DFT results

Within DFT (r2SCAN), Fe$_{8}$Co$_{2}$Si (10$\bar{1}$) (space group C2/m, no. 12) is found to have a vacuum work function of 4.48 eV.
Within DFT (r2SCAN), Ba$_{5}$Bi$_{3}$O (210) (space group Fmmm, no. 69) is found to have an E$_{surf}$ of 0.51 J/m2.